[r²SCAN+rVV10 with HSE06 band edges] Pu2C3-type Y2C3(110) contact on orthorhombic Au2O3(110) (remark: this method failed a lab check: a barrier's change between two metals on one substrate): electron barrier = 1.05 eV, hole barrier = 1.45 eV
[r²SCAN with HSE06 band edges] film of Ta on AlAs(110) (remark: this method failed a lab check: a barrier's change between two contacts on one III–V crystal; this method failed a lab check: a barrier's change between two nitrides or other such compounds on Si or Ge): electron barrier = 0.83 eV, hole barrier = 1.17 eV
[r²SCAN+rVV10 with HSE06 band edges] Cu(001) on LaInO3(100) (orthorhombic perovskite structure): electron barrier = 1.41 eV
[r²SCAN with HSE06 band edges] film of Pd3P on GaN(10-10) (remark: this method failed its lab check): electron barrier = 1.20 eV, hole barrier = 1.95 eV
[r²SCAN+rVV10 with HSE06 band edges] Ir(001)–Mg-terminated KMgF3(001) (cubic perovskite structure) interface: electron barrier = 5.32 eV
[r²SCAN+rVV10 with HSE06 band edges] fcc Cu(111) contact on rhombohedral RbNdS2(0001) (remark: this method failed a lab check: a barrier's change between two metals on one substrate; 4f levels left out): electron barrier = 2.80 eV, hole barrier = 0.28 eV
[r²SCAN with HSE06 band edges] CoSi2 on Si(111), with segregated Ir (remark: this method failed its lab check): electron barrier = 0.46 eV, hole barrier = 0.66 eV
[r²SCAN with HSE06 band edges] film of Eu on 6H-SiC(000-1) (remark: this method failed its lab check): electron barrier = 2.21 eV, hole barrier = 0.70 eV
[r²SCAN+rVV10 with HSE06 band edges] tetragonal Ta2Si(101) contact on orthorhombic InSbS3(001) (remark: this method failed a lab check: a barrier's change between two metals on one substrate): electron barrier = 0.25 eV, hole barrier = 1.90 eV
[r²SCAN with HSE06 band edges] NbRh on InGaP2(001) (remark: this method failed its lab check): electron barrier = 0.83 eV, hole barrier = 0.90 eV
[r²SCAN+rVV10 with HSE06 band edges] tetragonal CoPt(001) contact on orthorhombic SrBi2Ta2O9(100) (remark: this method failed a lab check: a barrier's change between two metals on one substrate): electron barrier = 0.80 eV, hole barrier = 2.93 eV
[r²SCAN with HSE06 band edges] film of RhBi2 on BAs(001) (remark: this method failed its lab check): electron barrier = 1.23 eV, hole barrier = 0.53 eV